DFT results

Q: What does HSE06 give for Hf<sub>3</sub>Sc<sub>5</sub>In (space group Imm2)?
A: The volume is 23.4 Å^3/atom.